Computed values

surface reaction CH3CH2CH3_ads → CH3CH2CH2_ads + H_ads on single-crystal Ir(100) | rev-vdW-DF2 (remark: this method missed its lab check) | activation barrier from the adsorbed reactant: 0.37 eV | energy of the transition state relative to the gas-phase reactant: -0.08 eV